* CH₃CH₂OH* → CH₃CH₂O* + H* on Ru(0001) already carrying 2.0 × 10¹⁴ CH₂CHCHCH₂/cm², cell cross-section 1.02 nm^2: RPBE//rev-vdW-DF2 (remark: the reactant is unbound in this method, so this means little) E_a from the adsorbed reactant 0.68 eV
* monoclinic HfO₂(001) after amination, with bridging NH₂ (3.8 per nm²) and bridging OH (3.8 per nm²), recoil ejection of H from the surface, H recoil perpendicular to and away from the surface, outermost site, 1 H–N surface bond, cell area 1.06 nm², 0 K: HSE06 on r2SCAN geometries (remark: not checked against measurements) unrelaxed removal energy of neutral H (all atoms fixed) 5.16 eV
* unfunctionalized RuO₂(110), ordered monolayer of the sulfonic acid C8H18O3S (R-SO3H → RSO3* + H*, R = octyl, H* on a surface anion): r2SCAN+rVV10 on rev-vdW-DF2 geometries (remark: not checked against measurements; r2SCAN+rVV10's magnetism here may be an artefact; a small difference, which magnifies errors; at one density or more, not every molecule is bonded to the surface; at one density or more, protons moved, so the layer isn't quite the equation's product; at one density or more, without spin, though the layer may be magnetic) reaction energy per additional molecule as coverage goes from 3.40 to 5.10 nm⁻² (negative if favourable) -1.5 eV
* bilayer of GaSe-type GaInS2 (S-In-Ga-S from the bottom) on GaSe in AbbA AbbA stacking, stacking order: bottom → top, anions: uppercase, in-plane lattices: strained to match: HSE06-D3(BJ) on r2SCAN+rVV10 geometries (remark: not checked against measurements; sensitive to the layer spacing, which this method didn't relax) E − E(AbbA BccB) 103.55 meV per unit cell
* breakdown of CHCH(CH)O already adsorbed on iridium (100) into CHCHO* and CH*: harmonic transition-state theory on r2SCAN+rVV10//rev-vdW-DF2 (remark: the same calculation in rev-vdW-DF2 missed its lab check on barriers) log10 k_f(200 °C) in s⁻¹ 8.2, log10 k_f(300 °C) in s⁻¹ 9.1, log10 k_f(400 °C) in s⁻¹ 9.8, base-10 logarithm of the per-site reverse rate constant in s⁻¹ at 300 °C and unit coverages -5.0
* amorphous Ga-Zn oxide (Ga:Zn = 1:5), O atom (of a hydroxyl; neighbours Zn at 1.94 Å (which has 4 O), Zn at 2.01 Å (4 O), Zn at 2.10 Å (4 O); H at 0.994 Å; 0.99 Å from the defect) at interstitial H (charge +1; as a hydroxyl; nearest metals Zn at 2.5 Å, Ga at 2.5 Å, Zn at 2.5 Å, Zn at 2.6 Å and Zn at 2.7 Å), 1 eV broadening, energy scale calibrated to ZnO's measured peak: r2SCAN with a full core hole (remark: such values missed their lab check; a learned potential made the glass) O K-edge XANES onset energy at σ = 0.25 Mb 533.68 eV, E_centroid (O K-edge XAS, 528–548 eV) 539.86 eV, X-ray absorption peak energy E_p (O K edge, 1st of 3 peaks) 535.6 eV, O K-edge NEXAFS peak energy (2nd peak out of 3) 540.0 eV, O K-edge XANES peak position (peak 3 of 3) 546.3 eV
* a-In-Zn-O (cation ratio In:Zn = 1:5), Zn atom (bonded to 4 O; 2.32 Å from the defect) at an O vacancy (charge +2; the missing O was bonded to 1 In and 2 Zn; nearest metals In at 2.1 Å, Zn at 2.3 Å, Zn at 2.4 Å, Zn at 3.1 Å and Zn at 3.1 Å): DFT-r2SCAN (remark: not checked against measurements; a learned potential made the glass; without the cell's charged background, about 0.2 eV higher per unit of positive charge; with the core hole its sign may differ) Zn 1s binding energy shift in the initial-state approximation, relative to the Zn mean in the pristine film -0.28 eV, Zn 1s binding energy shift in the initial-state approximation, relative to the same atom without the defect -0.02 eV
* vacancy-compensated Ba-doped Pca2₁ Hf₀.₅Zr₀.₅O₂, Ba on 6.25% of cation sites and vacancies on 3.12% of O sites, in-plane cell vectors of the polar phase's (111) plane scaled by -2% biaxial strain, own orientation of lowest energy, one special quasi-random Hf₁₅Zr₁₅Ba₂O₆₂ cell: DFT-r2SCAN (remark: not checked against measurements) ΔE vs. polar Pca21 film 0.0 meV per formula unit